Computed values

Within DFT (PBEsol), the band of the bend of OH bonded to Si (the highest in wavenumber of 3 such; one mode per cell) at the reacting site after the step O-SiH2I* + H2O → O-SiH2(OH)* + HI (earlier: SiH2I2 binds at O-H and loses I as HI) on α-cristobalite SiO2(101) surface with 4.9 single silanol groups per nm² (1.6 nm² cell) (remark: such values missed their lab check in r2SCAN+rVV10; the product may have lower forms) is found to have a harmonic normal-mode frequency of 1139 cm^-1.

Within DFT (PBEsol), the band of the Hf-N stretch of N bonded to two C and Hf (mixed with the rock of CH3 bonded to C; skeletal bend at N bonded to two C and Hf; 2 modes per cell) at the reacting site after the step Si-H* + Hf(NEtMe)4 → Si-Hf(NEtMe)3* + HNEtMe on H-terminated Si(111) (one H per surface Si atom) (1.2 nm² cell) (remark: the product may have lower forms) is found to have a mean harmonic wavenumber weighted by IR intensity of 568 cm^-1.